DFT results

Calculations on an intermediate of the gas-phase ligand exchange BBr3 + AlCl3 → BBr2Cl + AlBrCl2 (singlet, with both the old and the new bonds) with ωB97X-D3(BJ) yield a B–Br separation for the bond that undergoes scission in the reaction of 2.14 Å, a MBO(B–Br) for the bond broken during the reaction of 0.77, an Al–Cl separation for the bond that undergoes scission in the reaction of 2.26 Å, a MBO(Al–Cl) for the bond broken during the reaction of 0.72, a r_B–Cl (bond formed during the reaction) of 1.96 Å and a Mayer bond order of the new B–Cl bond made by the reaction of 0.79.

With RPBE//rev-vdW-DF2, we obtain for the splitting of CH3CHC(CH)CHCHCH* into CHCHCHCCH* and CH3CH* on the CoSi2(111) surface with silicon as the outermost layer an activation energy from the adsorbed reactant of 0.97 eV.

With LDA on r²SCAN+rVV10 geometries, we obtain for a shorted capacitor of tetragonal (P4mm) BaTiO3 (001) between RuO2-ended SrRuO3(001) electrodes (17 cation planes thick, ending in BaO, cubic perovskite SrRuO3 strained to fit the film, abrupt single-domain model, with Pb in place of all the outermost cations at its top interface, polarized toward the top interface) (remark: the same calculation in HSE06 missed its lab check; sensitive to spin; a band edge may be pinned at the Fermi level) a Schottky barrier for electrons Φ_Bn (P away from the contact) of 0.75 eV, a φ_Bn at the interface where P points from the film into the electrode of 0.09 eV, a hole Schottky barrier height with polarization pointing away from the interface of 1.01 eV and a hole SBH at the interface on the head side of the polarization vector of 1.67 eV.

With HSE06 (partly with r²SCAN force constants) + T-matrix and Boltzmann transport, we obtain for a phosphorus-for-boron substitution in c-BAs (+2 charge state, 1 × 10²⁰ defects per cm³, excluding phonon scattering by free carriers) (remark: the same calculation in r2SCAN missed its lab check on dopants that give free carriers; from a small supercell, whose images affect the defect strongly) an average phonon-defect scattering rate at 1.5 THz due to the mass difference only of 0.016 ns⁻¹, an average phonon-defect scattering rate at 2 THz due to the mass difference only of 0.054 ns⁻¹, an average phonon-defect scattering rate at 3 THz due to the mass difference only of 0.35 ns⁻¹, an average phonon-defect scattering rate at 4 THz due to the mass difference only of 1.9 ns⁻¹, an average phonon-defect scattering rate at 6 THz due to the mass difference only of 4.4 ns⁻¹ and an average phonon-defect scattering rate at 8 THz due to the mass difference only of 1.2 ns⁻¹.

Calculations on an iron-for-zinc substitution in zincite (ZnO) (q = +1, 5 unpaired e⁻, directional avg., excl. free-carrier scattering) with r²SCAN + T-matrix and Boltzmann transport (remark: this method missed its lab check on dopants that give free carriers; the defect's scattering is probably a little low; leaves out scattering by the defect's spin or reorientation) yield a concentration of defects at which the phonon thermal conductivity at 300 K falls by 10% of 1.4e+20 per cm³.

With PBEsol, we obtain for Cl on the Ni site at the (101) twin boundary in MnP-type NiSi (area per solute atom of 1.01 nm²) (remark: not checked against measurements; the fracture surfaces are metastable) a ΔW_sep per solute atom (Rice-Wang), solute at the most stable site of either fracture surface, negative for embrittlement of -3.90 eV.

With TASK, we obtain for an O vacancy near the interface of orthorhombic Hf0.5Zr0.5O2(100) on amorphous SiO2 (5.9 Å from interface 1 on the o-Hf0.5Zr0.5O2 side, site with 1 Hf and 2 Zr neighbours) (remark: one site in one model; the same calculation in HSE06 missed its lab check) an E(+2/+1) − E_v, orthorhombic Hf0.5Zr0.5O2 of 3.18 eV, an E(+1/0) − E_v, orthorhombic Hf0.5Zr0.5O2 of 3.70 eV, an E(0/-1) − E_v, orthorhombic Hf0.5Zr0.5O2 of 4.63 eV and an E(-1/-2) − E_v, orthorhombic Hf0.5Zr0.5O2 of 4.66 eV.

With DD-PBE0, we obtain for O interstitial in amorphous In-Ga-O (In:Ga = 1:5) (at a site where it relaxes in charge state 0 to a peroxide ion, with O–Ga bonds of 1.91 and 2.07 Å on one O and 1.98 and 2.29 Å on the other) (remark: a learned potential made the glass; not checked against measurements, and a related check on crystals missed; a single hole may be bound too weakly; one site in one model) a transition level ε(0/-1) measured down from the CBM of 1.40 eV, a transition level ε(-1/-2) measured down from the CBM of 1.86 eV, a transition level ε(0/-1) measured from the VBM of 2.98 eV and a transition level ε(-1/-2) measured from the VBM of 2.52 eV.

With HSE06-D3(BJ)//r²SCAN+rVV10, we obtain for the reaction [C2H5O]* + Ru(EtCp)2 → EtCp* + [C2H5O]Ru(EtCp) (Ru(EtCp)2 = bis(ethylcyclopentadienyl)ruthenium) at a full inhibitor layer of ethanol (bound by EtOH + OH* → C2H5O* + H2O; 4.7 per nm²) on amorphous Ta2O5 with 4.7 OH/nm² (surface cell area 1.27 nm²) (remark: not checked against measurements; from a constrained structure, not a true saddle; one patch of a glass that a learned potential made; the products lie above the transition state; the slab has a lower form) an apparent barrier (transition state vs. separated reactants) of 2.21 eV.

With PBE0-D3(BJ)//ωB97X-D3(BJ), we obtain for the gas-phase dissociative ionization e⁻ + CuCl(NCMe) → CuCl + MeCN⁺ + 2 e⁻ (NCMe: acetonitrile) (remark: not checked against measurements) a thermochemical reaction threshold ΔE(0 K) of 13.59 eV.

Calculations on wurtzite Al0.75Sc0.25N with La on 8.33% of the cation sites ((0001) film at +2% biaxial strain, one quasi-random Al32Sc12La4N48 cell, uniform polarization reversal through the layered hexagonal structure) with r²SCAN+rVV10 yield an average relative displacement of anions and cations on polarization reversal of 0.987 Å and an effective charge of an anion over its travel of -3.05 e.

With LAK on r²SCAN geometries, we obtain for an O atom (bonded to 2 In and 1 Ga at 1.84 to 2.26 Å) in a-InGaZnO (In:Ga:Zn = 10:1:1) (quenched structure 4, no defects) (remark: such values missed their lab check; a learned potential made the glass) a ¹⁷O quadrupole coupling C_Q (eQV_zz/h) of 5.06 MHz.

With r2SCAN, we obtain for Ti at the Σ11 (332)[1-10] STGB in bcc Mo (area per solute atom of 0.93 nm²) (remark: only its sign was checked against measurements) a ΔW_sep per solute atom (Rice-Wang), as-cleaved solute site, negative for embrittlement of -0.05 eV and a ΔW_sep (solute at its as-cleaved surface site) of -0.01 J/m2.

With scalar-relativistic Hartree-Fock, we obtain for the Ca–Tc pair (neutral atoms, isolated) (head-on approach along the lowest potential curve found, at the stated c.m. energy) (remark: not checked against measurements) a distance of closest approach at 3000 eV of 0.3934 Å.

Calculations on the gas-phase ion-pair process e⁻ + Nb(OH)3 → Nb(OH)2⁺ + OH⁻ + e⁻ with B2GP-PLYP-D3(BJ)//ωB97X-D3(BJ) (remark: not checked against measurements; a ground state's spin is unsure) yield a thermochemical reaction threshold ΔE(0 K) of 9.84 eV.

With harmonic transition-state theory on RPBE//rev-vdW-DF2, we obtain for the reaction RuH(PF2)(PF3)* → Ru(PF2)(PF3)* + H* on Ru(0001) a lg(k_fwd/s⁻¹) at 200 °C of 11.2, a lg(k_fwd/s⁻¹) at 300 °C of 11.6, a lg(k_fwd/s⁻¹) at 400 °C of 11.9 and a 300 °C reverse rate constant per site at unit coverages, log10(k/s⁻¹) of 11.9.

With r2SCAN, we obtain for AlN (space group P63mc) (wurtzite structure, in shear on (0001) along [2-1-10], other stresses relaxed) (remark: on a k-mesh that may miss the band edges) a computed band gap at 0% shear strain of 4.93 eV, a computed band gap at 1.4% shear strain of 4.92 eV, a computed band gap at 3.5% shear strain of 4.88 eV, a computed band gap at 7% shear strain of 4.75 eV, a computed band gap at 10.5% shear strain of 4.60 eV and a computed band gap at 14% shear strain of 4.44 eV.

With LAK on r²SCAN geometries, we obtain for an In atom (bonded to 5 O at 2.06 to 2.24 Å) in a-InGaZnO (In:Ga:Zn = 3:1:2) (quenched structure 3, no defects) (remark: such values missed their lab check, which had only other elements; a learned potential made the glass) a ¹¹⁵In quadrupolar coupling constant C_Q of 267 MHz.

With LDA, we obtain for (Al, Ta) co-doped monoclinic ZrO2 (P21/c) with 12.5% Al and 12.5% Ta on the cation sites (stress-free, Zr24Al4Ta4O64 SQS supercell, one configuration) a ⟨ε^S⟩, static relative permittivity of 19.9, a minimum principal value of the static relative permittivity tensor at fixed strain of 16.5, an intermediate principal value of the clamped static dielectric tensor of 20.8 and a largest eigenvalue of the static dielectric tensor at fixed strain of 22.3.

With HISS, we obtain for an interstitial N2 molecule in amorphous In-Ga-Zn oxide (In:Ga:Zn = 1:3:2) (at a site beside a void where it rests at charge 0 as an N2 molecule, with N bonded to no metal, and N bonded to no metal, Fermi level at the conduction band minimum, against N2 gas) (remark: a learned potential made the glass; not checked against measurements; without dispersion; one site in one model) a formation energy at charge 0 of 0.79 eV.

With rev-vdW-DF2, we obtain for SiH2Cl(ads) → SiH2(ads) + Cl(ads) on the W(110) surface (remark: not checked against measurements) a reaction energy for separately adsorbed reactants and products of -0.80 eV.

Calculations on solid Ti(C11H23N2)2Cl2 (C11H23N2 has SMILES CCCCC(=NC(C)C)[N-]C(C)C) (molecular crystal, space group Pccn, 4 formula units per primitive cell) with rev-vdW-DF2 yield a ⟨Ti–Cl⟩ of 2.319 Å, a ⟨Ti–N⟩ of 2.083 Å, a closest approach of hydrogen atoms in different molecules of 2.13 Å, a shortest non-bonded Cl...H distance between molecules of 2.93 Å and a shortest non-bonded C...H distance between molecules of 2.88 Å.

With PBEsol on r²SCAN geometries, we obtain for F on O's site (1.9 Å into the orthorhombic Hf0.5Zr0.5O2 from the electrode's outer plane that the polarization points away from; nearest its centre are F at 0.0 Å, Hf at 2.2 Å and W at 2.3 Å) in a stack of slab of orthorhombic Hf0.5Zr0.5O2 between the (001) faces of two tungsten electrodes, with a further 6.0 O atoms per square nanometre (remark: atoms' shifts narrowly missed their lab check; one small model of the interface; the stack has a lower, rebuilt form) a defect-induced initial-state ΔE_B(Hf 4f) for one atom at a distance of 2.2 Å from the defect center of -0.04 eV, a defect-induced initial-state ΔE_B(W 4f) for one atom at a distance of 2.3 Å from the defect center of 0.02 eV, a defect-induced initial-state ΔE_B(Hf 4f) for one atom at a distance of 2.5 Å from the defect center of 0.18 eV, a defect-induced initial-state O 1s binding-energy shift averaged over 2 atoms 2.6 Å from the defect center of 0.12 eV, a defect-induced initial-state ΔE_B(O 1s) for one atom at a distance of 2.7 Å from the defect center of 0.07 eV and a defect-induced initial-state O 1s binding-energy shift averaged over 2 atoms 2.8 Å from the defect center of -0.06 eV.

With RPBE on rescaled PBEsol geometries, we obtain for a free-standing 1.48 nm diameter [100] nanowire of Pt (space group Fm-3m) (45 atoms per repeat, 300 K, current along the wire) (remark: not checked against measurements; the k-mesh may miscount a channel) a ballistic electrical conductance for a chemical potential shift of -0.2 eV of 22.0 G₀, a ballistic electrical conductance for a chemical potential shift of -0.1 eV of 22.0 G₀, a ballistic electrical conductance for a chemical potential shift of +0.1 eV of 21.1 G₀ and a ballistic electrical conductance for a chemical potential shift of +0.2 eV of 21.1 G₀.